At the r²SCAN level, Rb3Sr2NpO6 (C2/m, No. 12) shows a hole effective mass at 13° from [101] of 17 mₑ and a hole effective mass at 9° from [10−1] of 19 mₑ. According to r²SCAN, KP4N7 (Pnma, No. 62) has a hole mass along the b-axis of 1.0 mₑ and an effective hole mass along the crystallographic c axis of 3.3 mₑ. At the r2SCAN+rVV10 level, TlHgCl3 (Pnma, No. 62) shows a hole mass along the b-axis of 0.99 mₑ, a m_h* along a of 2.5 mₑ and an effective hole mass along the crystallographic c axis of 5.4 mₑ. According to r2SCAN+rVV10, C18H15AgN4O4 (P-1) has a hole effective mass at 4° from [110] of 5.1 mₑ and a hole effective mass at 18° from [1−11] of 17 mₑ. At the r²SCAN level, Ca2ZnAs2 (Ibam, No. 72) shows a hole mass along the b-axis of 0.35 mₑ, an effective hole mass along the crystallographic c axis of 0.57 mₑ and a m_h* along a of 0.81 mₑ. According to r²SCAN, AgCd2ZnF8 (P-1, No. 2) has an effective hole mass along the crystallographic c axis of 1.9 mₑ and a hole effective mass at 2° from [1−10] of 11 mₑ. At the r²SCAN level, orthorhombic AgInS2 shows a m_h* along a of 0.63 mₑ, a hole mass along the b-axis of 1.9 mₑ and an effective hole mass along the crystallographic c axis of 1.9 mₑ. According to r2SCAN+rVV10, RbCdPdBr6 (C2, No. 5) has a hole effective mass at 19° from [10−1] of 17 mₑ, a hole mass along the b-axis of 31 mₑ and an effective mass of holes at 22° to the bc-plane normal of 43 mₑ. According to r2SCAN+U, Co2IrO6 (P4_2/mnm, No. 136) has a m* of holes parallel to the (001) plane of 1.7 mₑ. At the r2SCAN+rVV10 level, C7H11ClCuN2O (P-1, No. 2) shows a m_h* (18° from b*) of 20 mₑ. At the r²SCAN level, Na3Mg2OsO6 (C2/m, No. 12) shows an effective hole mass along a direction 2° from the a axis of 1.7 mₑ, an effective hole mass along a direction tilted 2° from the normal to the a–b plane of 10 mₑ and a hole mass along the b-axis of 16 mₑ. According to r²SCAN, Ba8Bi4O17 (P1, No. 1) has an effective mass of holes at 5° to the b-axis of 0.57 mₑ and an effective hole mass along a direction 5° from the a axis of 0.60 mₑ. According to r²SCAN, zeolite SSZ-24 (SiO2) (P6/mcc, No. 192) has a m* of holes parallel to the (001) plane of 11 mₑ and an effective hole mass along the crystallographic c axis of 1.2 mₑ. At the r2SCAN+rVV10 level, ZnSnSbP (Cc) shows an effective mass of holes at 11° to the c-axis of 0.088 mₑ, a hole mass along the b-axis of 0.57 mₑ and an effective mass of holes at 11° to the bc-plane normal of 1.4 mₑ. At the r2SCAN+rVV10 level, Cs2PuBr4Cl2 (C2/m, No. 12) shows a m_h* along a of 2.2 mₑ and a hole mass along the b-axis of 6.5 mₑ. According to r2SCAN+rVV10, CaWO4·2H2O (C2/c, No. 15) has an effective mass of holes at 8° to the bc-plane normal of 5.5 mₑ, an effective mass of holes at 8° to the c-axis of 21 mₑ and a hole mass along the b-axis of 40 mₑ. According to r2SCAN+rVV10, LiTlPuCl6 (P-31c, No. 163) has a m* of holes parallel to the (001) plane of 3.2 mₑ and an effective hole mass along the crystallographic c axis of 1.9 mₑ. According to r²SCAN, NH4GdP4O12 (C2/c, No. 15) has an effective mass of holes at 8° to the c-axis of 5.6 mₑ, an effective mass of holes at 8° to the bc-plane normal of 15 mₑ and a hole mass along the b-axis of 43 mₑ. According to r²SCAN, PbMg(BO3)2 (R-3) has a m* of holes parallel to the (001) plane of 2.5 mₑ and an effective hole mass along the crystallographic c axis of 32 mₑ. According to r2SCAN+rVV10, LaCuSe2 (P2/m, No. 10) has an effective mass of holes at 13° to the c-axis of 0.72 mₑ, a hole mass along the b-axis of 0.90 mₑ and an effective mass of holes at 13° to the bc-plane normal of 1.3 mₑ. At the r2SCAN+U+rVV10 level, ZnMnCl6 (P-31m, No. 162) shows a m* of holes parallel to the (001) plane of 2.4 mₑ and an effective hole mass along the crystallographic c axis of 3.4 mₑ. At the r2SCAN+rVV10 level, C16H12Br2CuN4 (P-1) shows a hole effective mass at 11° from [110] of 38 mₑ. According to r²SCAN, Li2Cu2IrO6 (C2/m, No. 12) has a hole mass along the b-axis of 1.5 mₑ, an effective hole mass along a direction tilted 10° from the normal to the a–b plane of 4.7 mₑ and an effective hole mass along a direction 10° from the a axis of 5.9 mₑ. At the r²SCAN level, Sr4N2HI (R-3m, No. 166) shows a m* of holes parallel to the (001) plane of 11 mₑ.